Calculated properties

amorphous SiO$_{2}$ network, one NH3 molecule, most favorable site in one cell, center to nearest glass atom 2.48 Å before insertion, shortest contact after insertion 2.03 Å for N–Si
functional: r²SCAN on r²SCAN+rVV10 geometries
remark: not checked against measurements; a learned potential made the glass
ΔE$_{sol}$ (free gas → dissolved state, negative if exothermic): -0.52 eV

gaseous Te(vinyl)2, name: divinyltellurium
functional: binary-encounter-Bethe (BEB) theory on Hartree-Fock orbitals with an ωB97M-V threshold
remark: not checked against measurements
total electron-impact ionization cross section at 50 eV: 14.5 Å²
total electron-impact ionization cross section at 70 eV: 14.8 Å²
total electron-impact ionization cross section at 100 eV: 13.9 Å²
total electron-impact ionization cross section at 200 eV: 10.6 Å²
total electron-impact ionization cross section at 500 eV: 6.03 Å²
total electron-impact ionization cross section at 1000 eV: 3.61 Å²

aqueous [Ag(H$_{2}$O)$_{5}$]⁺ ion, trigonal-bipyramidal geometry, singlet state
functional: B3LYP-D4/C-PCM with no outer waters
remark: a structure keeps a stray imaginary mode
length of the O–H bond to the most positive H atom: 0.970 Å
ZPVE: 302.8 kJ/mol
harmonic Ag–ligand symmetric stretching frequency: 212 cm-1
number of atoms coordinated to Ag: 5

amorphous Ga-Zn oxide (Ga:Zn = 1:2), Zn atom (bonded to 4 O; 2.98 Å from the defect) at an O vacancy (charge 0; the missing O was bonded to 4 Zn; nearest metals Zn at 1.5 Å, Zn at 1.5 Å, Zn at 1.8 Å, Ga at 2.9 Å and Zn at 3.0 Å)
functional: HSE06 on r²SCAN geometries
remark: such values missed their lab check; a learned potential made the glass
C_Q(⁶⁷Zn): 23.3 MHz

the gas-phase reaction BH2(NiPr2) → BH2(NHiPr) + propene
functional: transition-state theory on CCSD(T)//PBE0-D3(BJ)
remark: not checked against measurements
log10[k∞(200 °C)/s⁻¹]: -24.7
log10[k∞(300 °C)/s⁻¹]: -17.9
log10[k∞(400 °C)/s⁻¹]: -13.1

β-Si$_{3}$N$_{4}$, P substitutional on Si neighboring the H interstitial (P$_{\mathrm{Si}}$–H$_{\mathrm{i}}$), total spin moment of 0 μB in the +2 charge state and 1 μB in the +1 charge state, with a metastable structure in the +2 charge state
functional: HISS
remark: a lower electronic state was found; it has rearranged away from the named sites; one charge is never the lowest (negative U); the pair isn't bound at some charges; one vibration describes it poorly; from an extrapolated curve; such values missed their lab check
HR factor, q = +1, starting at the q = +2 geometry: 42

aqueous conversion of [Zn(C7H5O2)(H2O)5]⁺ (octahedral, singlet, ligand bound by 1 carboxyl O) to [Zn(C7H5O2)(H2O)3]⁺ (trigonal bipyramidal, singlet, ligand bound by 2 carboxyl O), balanced by liquid water; ligand, in any protonation state: benzoate
functional: r²SCAN-D4/SMD//B3LYP-D4 with no outer waters
remark: not checked against measurements
ΔG° at 25 °C: 12.5 kJ/mol

4H-SiC (space group P63mc), Al on C's site, 4H polytype, hexagonal (h) C site, charge +1, 2 unpaired electrons, no free-carrier scattering, averaged over directions
functional: PBEsol (partly with r²SCAN force constants) + T-matrix and Boltzmann transport
remark: the same calculation in r2SCAN missed its lab check on dopants that give free carriers; the defect's scattering is probably a little low; leaves out scattering by the defect's spin or reorientation; from a small supercell, whose images affect the defect strongly; sensitive to a small gap between the defect's levels
κ$_{lat}$(300 K) at a defect concentration of 1×10¹⁷ cm⁻³: 421 W m⁻¹ K⁻¹
lattice thermal conductivity κ$_{L}$ (300 K, 1e18 defects/cm³): 391 W m⁻¹ K⁻¹
κ$_{ph}$ (T = 300 K, n$_{def}$ = 1 × 10¹⁹ cm⁻³): 286 W m⁻¹ K⁻¹
lattice thermal conductivity at room temperature for a defect concentration of 1 × 10²⁰ cm⁻³: 139 W m⁻¹ K⁻¹

amorphous In-Ga-Zn oxide (In:Ga:Zn = 10:1:1), O atom (neighbours Ga at 1.92 Å (which has 5 O), In at 2.12 Å (5 O), In at 2.22 Å (5 O), In at 2.43 Å (6 O)), defect-free, quenched sample 2, 1 eV broadening, energy scale calibrated to ZnO's measured peak
functional: r²SCAN with a full core hole
remark: such values missed their lab check; a learned potential made the glass
onset energy of the oxygen K-edge NEXAFS spectrum at the 0.25 Mb level: 532.01 eV
O K-edge XAS intensity-weighted average energy (IWAE, 528–548 eV): 538.11 eV
O K-edge XAS peak position (1st of 2 peaks): 534.6 eV
E$_{peak}$ (O K-edge XAS, 2nd of 2 peaks): 538.3 eV

adsorbed CO$_{2}$ on Si(111):CH$_{3}$ with every surface Si site bearing one CH$_{3}$, coverage 0.87 per nm², reacted: C2H3O2 (with CH3 from the surface, on Si)
functional: RPBE-D3//r²SCAN+rVV10
remark: not checked against measurements; other products may be lower
adsorption energy with surface reaction, referenced to the gas-phase molecule (exothermic negative): -0.22 eV

BO* → B* + O* on Si-terminated tetragonal WSi$_{2}$(112)
functional: rev-vdW-DF2
remark: this method missed its lab check; the surface itself rearranges; a lower path, on which other bonds change too, may exist; the barrier may be too low, as DFT didn't follow the whole path
barrier height from the adsorbed reactant to the transition state: 1.68 eV

an isolated pair of neutral Cr and Xe atoms, lowest electronic state found, relative to the separate atoms
functional: scalar-relativistic ωB97M-V
remark: not checked against measurements
interaction energy at a separation of 1.3 Å: 54.73 eV
interaction energy at a separation of 1.4 Å: 37.28 eV
interaction energy at a separation of 1.5 Å: 25.64 eV
interaction energy at a separation of 1.6 Å: 17.73 eV
interaction energy at a separation of 1.8 Å: 8.538 eV
interaction energy at a separation of 2 Å: 4.103 eV